Calculated properties

## HCO adsorbed on Al-terminated Al3Ti(110)
rev-vdW-DF2 results
d(C_ads–Ti_surf), shortest: 2.08 Å
d(C_ads–Al_surf), shortest: 2.18 Å
d(O_ads–Al_surf), shortest: 1.88 Å
adsorbate C–H bond length: 1.10 Å
adsorbate C–O bond length: 1.50 Å

## WHCp2 adsorbed on W(110)
r2SCAN+rVV10//rev-vdW-DF2 results
remark: the same calculation in rev-vdW-DF2 missed its lab check
ΔEf (vs. W(s), CH4(g), H2(g)): 8.69 eV

## corundum (aluminium oxide), C-O pair (C_{Al}–O_{i}), charge -3, C1 symmetry, local vibrational mode: the highest of 3, shared by the defect's O and C
DFT-r2SCAN results
KE(defect C)/KE(mode): 0.61
KE(defect O)/KE(mode): 0.35
inclination to the c axis of the motion of the carbon atom in the defect: 84 °

## C (Fd-3m), As on C's site next to Mg on C's site, in its lowest form at each charge
DFT-r2SCAN results
relaxation volume for q = -1, EF at the VBM: 20.2 Å³
defect relaxation volume in charge state -1 at EF = E_CBM: 19.3 Å³
strain derivative of the defect formation energy, dE_f/dε, for biaxial tension in the (001) plane, q = -1, EF at the VBM: -1013 meV/%
strain sensitivity of the defect formation energy under [110] uniaxial tensile stress, signed minimum over orientations (q = -1, Fermi level at VBM): -608 meV/%
max. dE_f/dε over orientations (uniaxial stress ∥ [110], tensile ε > 0, q = -1, EF = E_VBM): -391 meV/%

## N + As system (two neutral atoms in free space), lowest electronic state found, relative to the separated-atom limit
scalar-relativistic LDA results
remark: not checked against measurements
interaction energy at a separation of 1.5 Å: -6.195 eV

## clean (111) surface of copper, C atom (in CO; bonded to O, and to 3 Cu of the surface) of reacted Fe(CO)5 (split into C4FeO4 (on Cu) and CO (on Cu)), coverage 1.14 × 10¹⁴ cm⁻²
r2SCAN ΔSCF on r2SCAN+rVV10 geometries results
remark: its lab check passed, but had no case like this; other products may be lower
C 1s core-level binding energy (CLBE, Fermi-level reference, aligned to one measured peak): 285.66 eV

## rocksalt-structured AlN with 12.5% of its cation sites taken by Zn and 12.5% by Si, fully relaxed Al36Zn6Si6N48 supercell, one special quasi-random structure
DFT-r2SCAN results
remark: not checked against measurements
a lattice parameter: 4.056 Å

## Ru (P63/mmc), cleavage through a sheet of Be on Ru sites in the (0001) plane, 3.95 Be per nm² or 1 per 4 primitive cells of the plane, neutral cell, cut between atomic planes 2.13 Å apart
PBEsol on rescaled r2SCAN geometries results
remark: the same calculation in r2SCAN missed its lab check
change in relaxed ideal work of fracture per Be atom (energy at the new surface minus that in the bulk, negative if embrittling): -0.84 eV
change in relaxed work of separation ΔW_sep/W_sep,0 relative to the pure crystal: -8.7 %

## clean GaN(10-10) slab, surface N atom (bonded to H and 3 Ga; level with the adsorbate-free surface's top heavy atom) beside reacted acetic acid (split into C2H3O2 (on Ga) and H (on N)), coverage 1.01 × 10¹⁴ cm⁻²
PBEsol ΔSCF on r2SCAN+rVV10 geometries results
remark: its lab check passed, but had no case like this; other products may be lower
N 1s binding energy (referenced to the vacuum level of the adsorbate-free surface, calibrated to one measured line): 403.08 eV
N 1s BE shift from the substrate signal: 1.00 eV

## α-cristobalite SiO2(101) with 4.9 F per nm², after replacing 2.5 O per nm² by 2 F each, reaction O(surface) + F2(g) → 2 F(surface) + 1/2 O2(g), 1.63 nm² cell
HSE06//r2SCAN+rVV10 results
remark: not checked against measurements
integral reaction energy at this coverage, averaged from zero coverage: -3.94 eV

## the reaction 3 [Al(N(CH3)2)3]2(g) + Ru(CO)5(g) → RuAl6(s) + 9 HN(CH3)2(g) + 9 CH3NCH2(g) + 5 CO(g)
ωB97M-V with measured sublimation enthalpies and rev-vdW-DF2's formation energy of the solid results
remark: this method missed its lab check
change in enthalpy on reaction, ΔH, at 298 K: 21.41 eV

## polar orthorhombic (Pca21) HfO2 with In on 12.5% of the cation sites and Ta on 12.5% of the cation sites, stress-free, one quasi-random Hf24In4Ta4O64 cell, uniform polarization reversal through the tetragonal structure
r2SCAN+rVV10 results
remark: the tetragonal structure is no minimum here, so the path may pass by others
average volume per cation in the transition-state structure: 33.27 Å³
theoretical E_gap (at the transition state): 4.19 eV